Within harmonic transition-state theory on r²SCAN+rVV10//rev-vdW-DF2, the reaction Al(C2H5)2(Cp)* → Al(C2H5)2* + (Cp)* on Al/Sc-terminated Al3Sc(111) (remark: the same calculation in rev-vdW-DF2 missed its lab check on barriers; an adsorbate's ring lies on the surface, and has nearly left its metal) is found to have a log10 of the forward rate constant in s⁻¹ (200 °C) of 10.3, a log10 of the forward rate constant in s⁻¹ (300 °C) of 10.9 and a log10 of the forward rate constant in s⁻¹ (400 °C) of 11.3. Mo(acac)3* -> Mo(CH3C(O)CC(CH3)O)(acac)2* + H* on Mo(110), acac precoverage 1.1 per nm² (1.75 nm² cell, acac: acetylacetonate) was studied in harmonic transition-state theory on rev-vdW-DF2 (remark: this method missed its lab check on clean surfaces' barriers; the layer rearranges into a higher form than its reference, and a lower one may exist; the search may have missed a lower arrangement of the layer; may be too fast, as any rise to the separated fragments isn't counted), where its log10 of the forward rate constant in s⁻¹ (200 °C) equals 10.8, its log10 of the forward rate constant in s⁻¹ (300 °C) equals 11.3, its log10 of the forward rate constant in s⁻¹ (400 °C) equals 11.7 and its log10 of the reaction probability per collision from the gas (300 °C, if the layer doesn't block it) equals 0.0. conversion of the ring species cyclo[C(CH3)CCCHCH(O)]* to cyclo[C(CH2)CCCHCH(O)]* with release of H* onto Ir(100) was studied in harmonic transition-state theory on rev-vdW-DF2 (remark: this method missed its lab check on barriers), where its log10 of the forward rate constant in s⁻¹ (200 °C) equals 6.5, its log10 of the forward rate constant in s⁻¹ (300 °C) equals 7.6, its log10 of the forward rate constant in s⁻¹ (400 °C) equals 8.4 and its log10 of the backward rate constant in s⁻¹ (300 °C, per site at unit coverages) equals 6.1. the reaction Ru(EtCp)2* → Ru(cyclo[C(CHCH3)CHCHCHCH])(EtCp)* + H* on Al-terminated RuAl(100) precovered with 6.2 CH3 per nm² (cell cross-section 1.61 nm^2) was studied in harmonic transition-state theory on optB88-vdW//rev-vdW-DF2 (remark: the same calculation in rev-vdW-DF2 missed its lab check on clean surfaces' barriers; may be too fast, as any rise to the separated fragments isn't counted), where its log10 of the forward rate constant in s⁻¹ (200 °C) equals -3.1, its log10 of the forward rate constant in s⁻¹ (300 °C) equals -0.3, its log10 of the forward rate constant in s⁻¹ (400 °C) equals 1.8 and its log10 of the reaction probability per collision from the gas (300 °C, if the layer doesn't block it) equals -10.2.